| compound | symmetry | case | method | remark | result |
|---|---|---|---|---|---|
| Co₁₅Ni₂Pd | P-62m | - | r2SCAN+DMFT at 600 K with a fixed double counting | - | magnetic-ion share of the DMFT DOS at the gap edge where that share is smaller (0 if gapless or if a wide band sets the gap) 0.00 % |
| Mg3RuO5 | Cm | - | r2SCAN | the magnetic order is undecided | magnetic moment per atom 0.06 μ_B/atom |
| Nb4BiSe | P4mm | - | r2SCAN | - | atomic volume 21.1 A^3/atom |
| Ba₃FeTiN₄ | P-42m | - | r2SCAN | - | E_form -0.78 eV per atom |
| NdInVN₃ | Imm2 | - | r2SCAN | - | atomic volume 14.1 A^3/atom |
| Ti₃Mn₃SnGe₂ | P-62m | - | r2SCAN | - | magnetic moment per atom 0.87 μ_B/atom |
| ZnAl₂SnAs₄ | I-42m | - | HSE06 | - | theoretical band-gap energy 1.62 eV |
| (001)-oriented Mg₂CoO₄ surface | P4₁22 | - | r2SCAN | - | E_surf 1.24 J m-2 |
| InSnBSe5 | P-1 | - | r2SCAN+rVV10 | - | atomic volume 26.5 A^3/atom |
| Al₄Si₁₃O₃₂ | P1 | - | r2SCAN | - | E_form -2.99 eV per atom |
| CrSi3 | Fmmm | - | r2SCAN | - | ρ_calc 4.36 g/cm³; energy relative to competing phases 261 meV per atom; cohesive energy 4.31 eV per atom; DOS at EF 0.22 per eV per atom |
| magnesium scandium sulfide | Cmc2₁ | - | r2SCAN | - | ρ_calc 2.99 g/cm³; energy relative to competing phases 70 meV per atom; cohesive energy 5.08 eV per atom |
| BiRuO₄ | P2₁/c | - | r2SCAN | - | atomic volume 12.6 A^3/atom |
| Nb₂CoP | P2₁/m | - | r2SCAN | - | theoretical band-gap energy 0.00 eV |
| NaBa₃Sr₆Gd₃PtTe₁₂ | P1 | - | r2SCAN | - | B0 32 GPa |
| B2 iron rhodium | Pm-3m | double counting: fixed, bands: r2scan, kelvin: 600 | r2SCAN+DMFT at 600 K with a fixed double counting, paramagnetic | - | DMFT-calculated electronic gap of the paramagnet 0.0 eV; largest dynamically screened local magnetic moment along a single axis in the paramagnetic phase (DMFT) 2.79 μ_B; maximum root-mean-square z component of the instantaneous local moment in DMFT 2.96 μ_B |
| AuBe12 | I4/mmm | - | the RPA on formation and cohesion (on r2SCAN's orbitals) | - | cohesive energy in the random-phase approximation 3.11 eV per atom; E_f (RPA) 0.09 eV per atom |
| Sr₄O₃ | P4/nmm | - | r2SCAN | - | magnetic moment per atom 0.00 μ_B/atom |
| VMoCoAgZnSi | P4/nmm | - | r2SCAN | - | atomic volume 13.9 A^3/atom |
| In₂TeS₅ | P-1 | - | HSE06+D3 | - | atomic volume 23.3 A^3/atom |
| ZrNb₂O₅ | P2₁/c | - | r2SCAN | - | atomic volume 11.3 A^3/atom |
| ScAl₃O₆ | R3 | - | r2SCAN | - | B0 228 GPa |
| WAsO4 | Pna21 | - | r2SCAN+rVV10 | the magnetic order is undecided | magnetic moment per atom 0.15 μ_B/atom |
| MgSn₃Te₄ | Pm-3m | start: HSE06 | G0W0 from HSE06 with spin-orbit coupling | - | G0W0 class margin 0.12 eV |